{"formula": "Mg₃AlB₈", "sg": "P6/mmm", "xc": "r2SCAN", "ρ(300 K) [μΩ-cm]": 5.6}
{"formula": "ordered LiIn₀.₅Al₀.₅Se₁.₅S₀.₅", "sg": "Cm", "xc": "r2SCAN+D3(BJ)-ATM", "formation energy referenced to the I4̄2m phases of Li₂InAlSe₄ and Li₂InAlS₄ [meV atom⁻¹]": 2.436}
{"formula": "ordered Ba₀.₅Sr₀.₅Au₂AgZn₂", "sg": "C2/m", "case": "external pressure of 6 GPa", "xc": "r2SCAN", "theoretical band gap [eV]": 0.00}
{"formula": "AlZn₃P₂", "sg": "C2/m", "xc": "PBEsol", "crystal density [g/cc]": 5.002, "average nearest-neighbor distance [Å]": 2.496, "a-axis lattice constant [Å]": 22.32, "lattice parameter b [Å]": 3.161, "unit cell dimension c [Å]": 5.539, "conventional unit cell angle β [degrees]": 104.4}
{"formula": "KLiCdS₂", "sg": "P2/c", "xc": "PBEsol", "CBM effective mass [m_0]": 0.28}
{"formula": "ordered Ga₀.₅Al₀.₅P", "sg": "P4̄m2", "case": "external pressure of 4.5 GPa", "xc": "r2SCAN", "a-axis lattice constant [Å]": 3.806, "unit cell dimension c [Å]": 5.374, "crystal density [g/cc]": 3.384, "average nearest-neighbor distance [Å]": 2.329, "distance from gallium to the closest atom in its first coordination shell [Å]": 2.330, "d_max from Ga to its first coordination shell [Å]": 2.330}
{"formula": "ordered Zn₀.₂₅Cd₀.₇₅P₂", "sg": "P1", "xc": "PBEsol", "orientationally averaged electronic relative permittivity ε_r,∞": 10.17, "polarization-averaged long-wavelength refractive index": 3.189}
{"formula": "HgBe₄STe₄", "sg": "R3m", "xc": "PET-MAD-S 1.6 (machine-learned potential)", "frequency of the lowest Γ-point optical mode (negative values denote imaginary frequencies) [cm-1]": 24.70}
{"formula": "Ga₂Sc₂BN₅", "sg": "Imm2", "case": "lattice fixed to that of Ga₂Al₂BN₅", "xc": "PBEsol", "theoretical direct gap E_g,dir [eV]": 2.058}
{"formula": "CdInAlSe₄", "sg": "I4̄", "xc": "PET-OMat-S (machine-learned potential)", "frequency of the lowest Γ-point optical mode (negative values denote imaginary frequencies) [cm-1]": 60.41, "direction-averaged lattice contribution to the thermal conductivity at room temperature [W m⁻¹ K⁻¹]": 4.498, "κ_L (⊥ c, 300 K) [W m⁻¹ K⁻¹]": 4.132, "lattice contribution to the c-axis thermal conductivity at room temperature [W m⁻¹ K⁻¹]": 5.230, "lattice thermal conductivity (κ_xx + κ_yy + κ_zz)/3 at room temperature with one isotope per element [W m⁻¹ K⁻¹]": 4.574}
{"formula": "Mg₂Pb₃", "sg": "R3̄m", "xc": "WC", "theoretical band gap [eV]": 0.00}
{"formula": "AuTaO₃", "sg": "R3̄c", "xc": "LDA+U", "hole effective mass (harmonic mean over directions) [m_0]": 1.265}
{"formula": "lead disulfide", "sg": "R3̄m", "xc": "r2SCAN+D3(BJ)", "remark": "doubtful: it relaxed to a cell whose proportions differ from the given one's by over 8%; without LO-TO splitting", "ω_max(Γ) [cm-1]": 284}
{"formula": "PdB", "sg": "I4₁/amd", "xc": "HSE06", "theoretical band gap [eV]": 0.00}
{"formula": "ordered Mg₀.₄Cd₀.₆S₀.₈Se₀.₂", "sg": "R3m", "case": "(101̄0) plane strained biaxially by -0.75%", "xc": "DSH", "theoretical band gap [eV]": 2.74}
{"formula": "Ag₂HgPbTe₄", "sg": "I4̄2m", "xc": "HSEsol", "density of states within about 0.2 eV of the Fermi energy [states/eV per atom]": 0.070}
{"formula": "Lu₂Sc₂InN₅", "sg": "R3m", "xc": "PET-OMat-S (machine-learned potential)", "second-order elastic constant C44 [GPa]": 100.7, "Poisson's ratio from the Hill-averaged bulk and shear moduli": 0.240, "longitudinal sound velocity v_l (polycrystalline) [km s⁻¹]": 6.391, "transverse elastic wave velocity in the polycrystal [km s⁻¹]": 3.738, "Debye temperature from elastic constants [K]": 530.6}
{"formula": "ordered GaTe₀.₂₅S₀.₇₅", "sg": "P3m1", "case": "biaxially strained by -2.25% in the (0001) plane, cell otherwise fixed", "xc": "rVV10", "strain energy [meV atom⁻¹]": 9.484, "average in-plane normal stress (+ tensile, − compressive) [GPa]": -2.885}
{"formula": "germanium ditelluride", "sg": "P2₁/c", "case": "external pressure of 3 GPa", "xc": "LDA", "density of states within about 0.4 eV of the Fermi energy [states/eV per atom]": 0.296}
{"formula": "NbWMo₄", "sg": "Cmm2", "xc": "r2SCAN", "V/N [Å3/atom]": 16.0}
{"formula": "BaAu₂As₂", "sg": "P2₁/m", "xc": "PBEsol", "E_f [eV atom⁻¹]": -0.59}
{"formula": "NbRhPb", "sg": "F4̄3m", "xc": "revM06", "theoretical direct gap E_g,dir [eV]": 2.997}
{"formula": "ordered In₁.₂₅Ga₀.₂₅Al₀.₅O₃", "sg": "P1", "case": "(100) plane strained biaxially by +2%", "xc": "PBEsol", "frequency of the lowest Γ-point optical mode (negative values denote imaginary frequencies) [cm-1]": 101.8, "orientationally averaged electronic relative permittivity ε_r,∞": 4.487, "polarization-averaged long-wavelength refractive index": 2.118}
{"formula": "Sc₄Au₃In", "sg": "R3̄m", "case": "(101̄0) plane strained biaxially by +2%", "xc": "r2SCAN", "a-axis lattice constant [Å]": 4.798, "unit cell dimension c [Å]": 24.23, "crystal density [g/cc]": 8.964, "average nearest-neighbor distance [Å]": 2.881, "distance from scandium to the closest atom in its first coordination shell [Å]": 2.842, "d_max from Sc to its first coordination shell [Å]": 3.685}